## orthorhombic Ga4AlSb2As3 (No. 44)
PET-MAD-S 1.6 (machine-learned potential) results
elastic-constant Debye temperature T_D: 298.7 K

## monoclinic Sc6SnGeS4 (No. 12), +1% uniaxial strain parallel to [010]
DFT (PBEsol) results
mean atomic volume: 18.6 Å3/atom

## tetragonal Ni2AuZn (No. 123), external pressure of 2.5 GPa
LDA (VWN) results
net magnetization: 0.00 μB/atom

## trigonal HfZrTaTe6 (No. 156)
MN12-SX results
electronic density of states near the Fermi level (within about 0.2 eV): 0.252 states/eV per atom

## hexagonal TaTi3Se6Te2 (No. 187), same cell size and shape as TaMo3Se6Te2
DFT (LDA) results
calculated energy gap: 0.00 eV

## orthorhombic Co2AuAl4 (No. 44)
vdW-DF-cx results
electronic density of states near the Fermi level (within about 0.2 eV): 0.509 states/eV per atom

## rhombohedral GST-124 (No. 160), +2.4% uniaxial strain parallel to [11-20]
hybrid DFT (HSE06) results
calculated energy gap: 0.32 eV

## trigonal Nb3Al2Mo4 (No. 164)
r2SCAN-L results
mean atomic volume: 16.4 Å3/atom